compound  space group  theory  shear modulus [GPa]  elastic modulus [GPa]
Pt5AlP  P4/mmm  r2SCAN  81.6  220
V2Mn3CoGa2  R3m, no. 160  r2SCAN  54  141
BaV3O8  P2_1/m, no. 11  r2SCAN+U  32.9  86
Mo4Co2C  Fd-3m  r2SCAN  135  350
LaPd5  P6/mmm  r2SCAN  47  126
Ti10FeSb5  I422, no. 97  r2SCAN  66  168
SbTeBr  Pnma, no. 62  r2SCAN+rVV10  6  16
CuPt-ordered Ga0.5Al0.5As  R3m, no. 160  r2SCAN  46  115
Hf3Ir2In3  P-62m  r2SCAN  65  169
BaB2S4  Cc, no. 9  r2SCAN  17  44
Na2SnAs2S6  P-3, no. 147  r2SCAN+rVV10  19  50
C6F8  P2_1/c, no. 14  r2SCAN+D4  4  11
L10 MnGa  P4/mmm  r2SCAN  67  165
MoCrAl2B2  Amm2  r2SCAN  152  369
anti-K2NiF4-type Ca4Bi2O  -  r2SCAN+rVV10  35  85
Na2SiP2  Ibam, no. 72  r2SCAN+rVV10  15  40